Simulation summary

[HISS + transition-state theory with r2SCAN prefactors] an O vacancy in amorphous In-Ga-Zn oxide (In:Ga:Zn = 1:1:2), 162-atom sample no. 4 (remark: a learned potential made the glass; not checked against measurements; corrected for the glass's own relaxation): activation energy of diffusion for the defect in the +2 charge state, 100–400 °C = 1.06 eV, log10 D0 (cm²/s), q = +2, 100–400 °C = -2.5
[HSE06 + transition-state theory with r2SCAN prefactors] H interstitial in amorphous In-Zn-O (In:Zn = 1:5), 150-atom supercell, sample 4 (remark: a learned potential made the glass; the activation energy is too high, to judge by measurements): activation energy of diffusion for the defect in the +1 charge state, 100–400 °C = 0.97 eV, log10 D0 (cm²/s), q = +1, 100–400 °C = -3.1
[HSE06 (relaxed in HSE06) + transition-state theory with r2SCAN prefactors] H interstitial in amorphous In-Ga-O (In:Ga = 3:1), 180-atom supercell, sample 7 (remark: a learned potential made the glass; the activation energy is too high, to judge by measurements): activation energy of diffusion for the defect in the +1 charge state, 100–400 °C = 1.19 eV, log10 D0 (cm²/s), q = +1, 100–400 °C = -1.0
[HSE06 (relaxed in HSE06) + transition-state theory with r2SCAN prefactors] interstitial H in amorphous InGaZnO4 (cooled at 3 K/ps), 168-atom sample no. 6 (remark: a learned potential made the glass; the activation energy is too high, to judge by measurements): activation energy of diffusion for the defect in the +1 charge state, 100–400 °C = 1.55 eV, log10 D0 (cm²/s), q = +1, 100–400 °C = -0.6
[HSE06 (relaxed in HSE06) + transition-state theory with r2SCAN prefactors] H interstitial in amorphous In-Ga-O (In:Ga = 1:1), 180-atom supercell, sample 2 (remark: a learned potential made the glass; the activation energy is too high, to judge by measurements; the highest saddle's energy is only estimated): activation energy of diffusion for the defect in the +1 charge state, 100–400 °C = 1.31 eV, log10 D0 (cm²/s), q = +1, 100–400 °C = -1.0
[r2SCAN + transition-state theory] V_O defect in amorphous In-Ga oxide, In/Ga = 1/5, 180-atom supercell, sample 1 (remark: a learned potential made the glass; not checked against measurements): activation energy of diffusion for the defect in the +2 charge state, 100–400 °C = 1.56 eV, log10 D0 (cm²/s), q = +2, 100–400 °C = -1.6
[HSE06 + transition-state theory with r2SCAN prefactors] H interstitial in amorphous Ga-Zn-O (Ga:Zn = 2:1), 168-atom supercell, sample 1 (remark: a learned potential made the glass; the activation energy is too high, to judge by measurements): activation energy of diffusion for the defect in the +1 charge state, 100–400 °C = 1.15 eV, log10 D0 (cm²/s), q = +1, 100–400 °C = -1.1
[r2SCAN + transition-state theory] interstitial H in amorphous In-Ga-Zn oxide (In:Ga:Zn = 1:1:4), 156-atom sample no. 1 (remark: a learned potential made the glass; the activation energy is too high, to judge by measurements): activation energy of diffusion for the defect in the +1 charge state, 100–400 °C = 1.08 eV, log10 D0 (cm²/s), q = +1, 100–400 °C = -1.3
[HSE06 (relaxed in HSE06) + transition-state theory with r2SCAN prefactors] V_O defect in amorphous Ga-Zn oxide, Ga/Zn = 5/1, 174-atom supercell, sample 6 (remark: a learned potential made the glass; not checked against measurements): activation energy of diffusion for the defect in the +2 charge state, 100–400 °C = 1.95 eV, log10 D0 (cm²/s), q = +2, 100–400 °C = 0.0
[HISS + transition-state theory with r2SCAN prefactors] H interstitial in amorphous Ga-Zn-O (Ga:Zn = 1:2), 156-atom supercell, sample 1 (remark: a learned potential made the glass; the activation energy is too high, to judge by measurements): activation energy of diffusion for the defect in the +1 charge state, 100–400 °C = 1.25 eV, log10 D0 (cm²/s), q = +1, 100–400 °C = -1.9
[HSE06 (relaxed in HSE06) + transition-state theory with r2SCAN prefactors] V_O defect in amorphous In-Zn oxide, In/Zn = 2/1, 168-atom supercell, sample 8 (remark: a learned potential made the glass; not checked against measurements; the highest saddle's energy is only estimated; corrected for the glass's own relaxation): activation energy of diffusion for the defect in the +2 charge state, 100–400 °C = 1.67 eV, log10 D0 (cm²/s), q = +2, 100–400 °C = 0.8
[HSE06 (relaxed in HSE06) + transition-state theory with r2SCAN prefactors] interstitial H in amorphous In-Ga-Zn oxide (In:Ga:Zn = 2:1:1), 171-atom sample no. 1 (remark: a learned potential made the glass; the activation energy is too high, to judge by measurements): activation energy of diffusion for the defect in the +1 charge state, 100–400 °C = 1.10 eV, log10 D0 (cm²/s), q = +1, 100–400 °C = -1.1